Simulation summary

| compound | space group | theory | theoretical excess of the least direct gap over the band gap in TASK [eV] |
|---|---|---|---|
| Mg2Ga2S5 | P-3m1 | TASK | 0.00 |
| hexagonal CaGa2P2 | P63/mmc, no. 194 | TASK | 1.09 |
| half-Heusler niobium iron antimonide | - | TASK | 0.67 |
| chalcopyrite magnesium germanium arsenide | - | TASK | 0.00 |